Task: estimate the mBJ result for LuScTa<sub>2</sub>O<sub>8</sub> (P2) (remark: doubtful).
Answer: hole eff. mass (directional harmonic avg.) 2.946 m₀

When Ga0.5In0.5P (alloy, F-43m) is measured, the band gap is 1.9 eV (298 K, direct, random alloy (disordered Ga/In)).
Task: estimate the PBE0@PBE result for CuAu-ordered InGaP<sub>2</sub>.
Answer: calculated minimum direct energy gap 2.431 eV

Task: estimate the PET-MAD-S 1.6 (machine-learned potential) result for HfZrGe<sub>2</sub>O<sub>8</sub> (I-4) (-1% uniaxial strain along [110]).
Answer: volume 10.3 Å³/atom

Q: What does RPBE give for a 2D form of Hg<sub>2</sub>In<sub>2</sub>O<sub>5</sub>?
A: The conduction band minimum below the vacuum level is 7.05 eV.

Task: estimate the GGA-PBEsol result for KLiNb<sub>2</sub>Se<sub>4</sub> (P-3m1) (+3% uniaxial strain along [11-20]).
Answer: energy relative to the unstrained structure 6.099 meV atom⁻¹ and uniaxial stress (+ tensile, − compressive) 3.196 GPa

Task: estimate the GLLB-SC result for AlBN2 (Pmm2) (at 4 GPa) (remark: doubtful).
Answer: hole eff. mass (directional harmonic avg.) 1.140 m₀

Task: estimate the GGA-PBEsol result for nickel cobalt sulphide (Fd-3m) (-0.8% uniaxial strain along [110]).
Answer: mass per unit volume 5.225 g cm⁻³, mean nearest-neighbour (NN) spacing 2.156 angstrom, minimum first-shell coordination distance d<sub>min</sub> of S 2.132 angstrom, maximum first-shell S–neighbour separation r<sub>max</sub> 2.219 angstrom and average transverse strain 0.274 %

Task: estimate the SevenNet-0 (machine-learned potential) result for Na<sub>3</sub>TaNb<sub>2</sub>O<sub>9</sub> (Cm) (remark: doubtful).
Answer: Voigt–Reuss–Hill shear modulus 61.96 GPa, modulus of elasticity (Hill average) 160.7 GPa, Poisson's ratio (Voigt–Reuss–Hill average) 0.297, longitudinal wave velocity of the polycrystalline aggregate 6.585 km s⁻¹, shear sound speed (polycrystalline) 3.538 km s⁻¹ and Debye temperature (elastic) 500.6 K